First-principles data

Crystal & Space group & Case & Theory & Remark & Result \\
\hline
orthorhombic Ca$_{6}$AgGa$_{5}$(010) surface & No. 65 & 15.3 Å film & DFT-LDA & doubtful: it includes the strain energy of another functional's geometry & specific surface energy 0.86 J m-2 \\
orthorhombic Ti$_{2}$RuNiGe$_{2}$ & No. 31 & - & PET-OMat-S (machine-learned potential) & without LO-TO splitting & highest Γ-point phonon frequency 295 cm^-1 \\
monoclinic Sr$_{2}$Pd$_{2}$Ga(100) surface & No. 15 & 9.8 Å film & r2SCAN+SOC & - & density of states within about 0.2 eV of the Fermi energy 0.497 states/eV per atom \\
tetragonal Cs$_{2}$AgBiI$_{2}$Br$_{4}$ & No. 139 & - & DFT (PBEsol) & - & formation energy -1.18 eV per atom \\
TaNbMoP3 & Amm2 & neutral Mo-on-Ta antisite, 30-atom cell & r2SCAN meta-GGA & - & density of states within about 0.4 eV of the Fermi energy 0.330 states/eV per atom \\
Heusler MnCo2Si & Fm-3m & Ir substituting for Co, 1 in 16 & vdW-DF2 & doubtful: it includes the strain energy of another functional's geometry & substitution energy E$_{sub}$ 0.22 eV \\
VTeSe$_{4}$ & - & 2D slab & HSE06 hybrid DFT & - & ionization potential (IP) 5.20 eV \\
orthorhombic Al$_{8}$P$_{6}$AsSb & No. 38 & - & HSE06 hybrid DFT & - & calculated largest energy gap near the Fermi level 1.532 eV; calculated energy separation between the highest filled and lowest empty states 1.532 eV \\
Sr2CaPt7Si2 & C2/m & neutral Si vacancy, 36-atom cell & DFT (PBEsol) & - & density of states within about 0.4 eV of the Fermi energy 0.344 states/eV per atom \\
hexagonal CrV$_{2}$WN$_{4}$ & No. 187 & substitutional O impurity at the N site (next to 3 V and 3 W), 1 in 16 & r2SCAN meta-GGA & - & density of states within about 0.4 eV of the Fermi energy 0.558 states/eV per atom \\
cubic Ti$_{2}$Rh$_{6}$B & No. 225 & substitutional Nb impurity at the Ti site, 1 in 8 & r2SCAN+SOC & - & substitution energy E$_{sub}$ 0.61 eV \\
Ti8Ta2Al4C5Cl & Pm & close pair & CHGNet 0.3.0 (machine-learned potential) & - & E$_{int}$ of the pair (< 0 for attraction) -0.160 eV \\
triclinic Cd$_{5}$ZnS$_{2}$Te$_{4}$ & No. 1 & neutral O interstitial, 24-atom cell & HSE06 hybrid DFT & - & largest displacement of a host atom 0.464 Å \\
D024 TiPt$_{3}$ & - & substitutional Zn impurity at the Pt site (site 2 of 2), 1 in 24 & HSE06 hybrid DFT & doubtful: it includes the strain energy of another functional's geometry & substitution energy E$_{sub}$ 0.56 eV \\
tetragonal Au$_{3}$SnSb$_{2}$(100) surface & No. 139 & 4.0 Å film & DFT (PBEsol) & - & density of states within about 0.2 eV of the Fermi energy 0.411 states/eV per atom \\
Pd2NiAu & R-3m & (10-10) surface, 5.6 Å film & r2SCAN meta-GGA & - & net magnetic moment μ 0.40 μ_B/atom \\
orthorhombic barium hafnium sulfide (BaHfS$_{3}$) & No. 63 & - & DFT (PBEsol) & - & atomic volume 25.4 Å³/atom \\
hexagonal Fe$_{6}$Ge$_{2}$P & No. 189 & - & MACE-MPA-0 (machine-learned potential) & - & bulk elastic modulus 142 GPa \\
rhombohedral HgSnBi$_{2}$ & No. 166 & - & r2SCAN meta-GGA & - & atomic volume 30.4 Å³/atom \\
monoclinic Hf$_{4}$Ti$_{4}$NiPd$_{3}$ & No. 6 & - & DFT (PBEsol) & - & atomic volume 17.4 Å³/atom \\
tetragonal silicon(IV) sulfide & - & substitutional Ru impurity at the Si site, 1 in 8 & r2SCAN0 & doubtful & calculated largest energy gap near the Fermi level 2.448 eV \\
triclinic Hg$_{2}$Zn$_{6}$Se$_{5}$STe$_{2}$ & No. 1 & close pair & r2SCAN meta-GGA & doubtful: the reference from which the result counts may be unsound & E$_{int}$ of the pair (< 0 for attraction) -0.091 eV \\
cubic ScRhZn$_{4}$ & No. 216 & neutral B interstitial, 24-atom cell, from the pure elements & TM & doubtful: it includes the strain energy of another functional's geometry & formation energy E$_{f}$ 2.74 eV \\
monoclinic Cr$_{3}$MnO$_{8}$ & No. 8 & - & r2SCAN+rVV10 & - & net magnetic moment μ 0.75 μ_B/atom \\
tetragonal Fe$_{8}$Al & No. 139 & - & r2SCAN+rVV10 & - & density of states within about 0.4 eV of the Fermi energy 0.696 states/eV per atom; spin polarisation near the Fermi level -48.93 %; maximum site-projected spin moment 2.720 μ_B \\
tetragonal Ba$_{2}$SrIn & No. 123 & - & rev-vdW-DF2 & - & density of states within about 0.4 eV of the Fermi energy 1.135 states/eV per atom \\
trigonal NiAgCu$_{2}$Al$_{6}$(11-20) surface & No. 156 & 8.3 Å film & DFT-LDA & doubtful: it includes the strain energy of another functional's geometry & specific surface energy 1.44 J m-2 \\
CsHg2GaTe4 & I222 & P substituting for Te, 1 in 16 & HSE06 hybrid DFT & - & calculated largest energy gap near the Fermi level 1.465 eV; calculated energy separation between the highest filled and lowest empty states 1.465 eV; total spin moment m$_{s}$ of the cell 1 μ_B; maximum site-projected spin moment 0.360 μ_B \\
cubic Pd$_{2}$AuZn & No. 225 & - & r2SCAN meta-GGA & - & density of states within about 0.2 eV of the Fermi energy 0.249 states/eV per atom; ⟨v$_{F}$⟩ 8.000 10⁵ m/s \\
orthorhombic Rb$_{2}$PdCl$_{3}$I(110) surface & No. 38 & 6.2 Å film & r2SCAN+rVV10 & - & specific surface energy 0.26 J m-2 \\
rhombohedral MgSc$_{2}$GeO$_{6}$ & No. 146 & substitutional Zr impurity at the Sc site (site 1 of 2), 1 in 14 & vdW-DF-cx & doubtful: the moment doesn't fit the electron count, so bands are partly filled on this k-mesh & total spin moment m$_{s}$ of the cell 0.766 μ_B; maximum site-projected spin moment 0.374 μ_B \\
MgScPt & Pnma & - & PET-MAD-S 1.6 (machine-learned potential) & - & atomic volume 18.9 Å³/atom \\